Task: estimate the PBEsol on HSE06 geometries result for Bi on Si's site next to C on Si's site in diamond cubic Si in Fd-3m (charge 0, spin 1/2, about C3v symmetry, nucleus: Si with 3 Si at 2.33 to 2.34 Å and 1 Bi at 2.65 Å, 4.42 Å from the atom with the most spin, mean of 3 alike) (remark: the isotropic part lacks core polarization).
Answer: isotropic ²⁹Si hyperfine parameter A_iso -13.5 MHz and anisotropic ²⁹Si hyperfine constant b (A∥ = a + 2b) -7.29 MHz

Q: What does DD-PBE0 on HSE06 geometries give for Re incorporated on the Si sublattice (ReSi) in 4H-CSi in P63mc (4H polytype, charge 0, spin 1/2, on the hexagonal site of Si, about Cs symmetry, nucleus: Si with 4 C at 1.88 to 1.89 Å, 3.13 Å from the atom with the most spin) (remark: a mean over unlike nuclei or directions; the isotropic part lacks core polarization)?
A: The isotropic ²⁹Si hyperfine parameter A_iso is -51.7 MHz and the anisotropic ²⁹Si hyperfine constant b (A∥ = a + 2b) is -3.34 MHz.

Task: estimate the HSE06 result for B on Si's site next to Si on Hf's site in HfSiO4 in I41/amd (charge -2, spin 1/2, about Cs symmetry, nucleus: Si with 3 O at 1.75 to 1.80 Å, part of the defect and with the most spin) (remark: the isotropic part lacks core polarization).
Answer: isotropic ²⁹Si hyperfine parameter A_iso -2523 MHz and anisotropic ²⁹Si hyperfine constant b (A∥ = a + 2b) -49.9 MHz

Task: estimate the DD-PBE0 on HSE06 geometries result for Ni on Si's site in zinc-blende SiGe in F-43m (an ordered alloy, charge -2, spin 1, about C3v symmetry, nucleus: Si with 4 Ge at 2.38 to 2.41 Å, 4.02 Å from the atom with the most spin, mean of 3 alike) (remark: rough, as it's sensitive to the k-mesh; the isotropic part lacks core polarization).
Answer: isotropic ²⁹Si hyperfine parameter A_iso 4.04 MHz and anisotropic ²⁹Si hyperfine constant b (A∥ = a + 2b) 0.15 MHz

Task: estimate the HSE06 result for C on Si's site next to Ti on Si's site in beta-Si3N4 in P63/m (charge -1, spin 1/2, about Cs symmetry, nucleus: Si with 4 N at 1.67 to 1.75 Å, 3.01 Å from the atom with the most spin, mean of 2 alike) (remark: the isotropic part lacks core polarization).
Answer: isotropic ²⁹Si hyperfine parameter A_iso -17.6 MHz and anisotropic ²⁹Si hyperfine constant b (A∥ = a + 2b) -1.40 MHz

Task: estimate the DD-PBE0 on HSE06 geometries result for Ge on Si's site next to interstitial K in α-quartz SiO2 in P3221 (charge 0, spin 1/2, about C1 symmetry, nucleus: Si with 4 O at 1.60 to 1.65 Å, 3.3 Å from the atom with the most spin) (remark: this charge is never the stable one; the isotropic part lacks core polarization).
Answer: isotropic ²⁹Si hyperfine parameter A_iso -3.64 MHz and anisotropic ²⁹Si hyperfine constant b (A∥ = a + 2b) -0.60 MHz

Q: What does PBEsol on HSE06 geometries give for the C-N pair (CN–NO) in N2OSi2 in Cmc21 (charge -1, spin 1/2, about C1 symmetry, nucleus: Si with 1 O at 1.63 Å, 2 N at 1.72 to 1.74 Å and 1 C at 1.79 Å, 1.79 Å from the atom with the most spin) (remark: the isotropic part lacks core polarization)?
A: The isotropic ²⁹Si hyperfine parameter A_iso is 29.4 MHz and the anisotropic ²⁹Si hyperfine constant b (A∥ = a + 2b) is -1.50 MHz.